First-principles data

rev-vdW-DF2//r²SCAN+rVV10 gives the reaction [C2H3O2]* + Ru(C6H6)(chd) → [C2H3O2]Ru(C6H6)* + chd (Ru(C6H6)(chd) = (benzene)(1,3-cyclohexadiene)ruthenium) at a full inhibitor layer of acetic acid (bound by AcOH → C2H3O2* + ½ H2; 7.6 per nm²) on bare Ru(0001) (1.57 nm² cell) (remark: not checked against measurements; from a constrained structure, not a true saddle; the true top may be higher) a TS energy relative to separated reactants of 2.86 eV and a transition-state energy relative to the adsorbed state of 3.21 eV.

r²SCAN+rVV10 gives the removal of one surface atom as MoO2F2(g) on (2×1) O/Mo(110) surface (1/2 ML O in 3-fold hollows) with an additional 7.2 adsorbed F per nm² (1.12 nm² cell) (remark: not checked against measurements; a rebuilt layer, which a real surface needn't reach; an upper bound) a removal energy of the most easily removed site found, with surface species providing any ligands of 6.15 eV.

r²SCAN-D4//PBE0-D3(BJ) predicts that the gas-phase reaction AsH2Cl → AsH2 + Cl has a DH_298 (bond dissociation enthalpy) of 305.9 kJ/mol.

B2GP-PLYP-D3(BJ)//ωB97X-D3(BJ) gives the gas-phase dissociative ionization e⁻ + Al(SH)3 → Al(SH)2 + SH⁺ + 2 e⁻ (remark: not checked against measurements) a thermochemical threshold at 0 K of 14.19 eV.